r2SCAN+rVV10 run on (0001) face of ruthenium with 25% of its hcp hollows filled by oxygen in a 2×2 superstructure, surface Ru atom (bonded to 9 Ru, and to Cl of the adsorbate; 1.2 Å below the adsorbate-free surface's top heavy atom; one of 3 alike) beside reacted SiMeCl3 (split into CH3ClSi (on O and Ru) and 2 × Cl (on Ru)), adsorbate coverage of 0.99 per nm² (remark: other products may be lower) finished: length of the shortest ruthenium–ruthenium bond = 2.57 Å, longest Ru–Ru bond length = 2.72 Å, Ru–Cl bond length to the adsorbate = 2.45 Å